r2SCAN ΔSCF on r2SCAN+rVV10 geometries predicts that a Zr atom (in C5H5Zr; bonded to 5 C, and to 3 O of the surface) of the adsorbed product of the step O-H* + (O)2Zr(C5H5)(NMe2)* → (O)3Zr(C5H5)* + HNMe2 (earlier: ZrCp(NMe2)3 binds at O-H and loses NMe2 as HNMe2, then the grafted group loses NMe2 as HNMe2 to another O-H) on hydroxylated m-ZrO₂(1̄11) at a bridging OH coverage of 4.5 nm⁻² (coverage 0.75 × 10¹⁴ cm⁻²) (remark: not checked against measurements; the product may have lower forms; less sure for a transition metal in a compound) has a Zr 3d5/2 core-level binding-energy shift relative to Zr bonded to 3 N and 5 C in gaseous ZrCp(NMe2)3 of 0.41 eV, an initial-state part of the Zr 3d5/2 shift (relative to Zr bonded to 3 N and 5 C in gaseous ZrCp(NMe2)3) of 1.06 eV and a final-state (screening) part of the Zr 3d5/2 shift (relative to Zr bonded to 3 N and 5 C in gaseous ZrCp(NMe2)3) of -0.65 eV.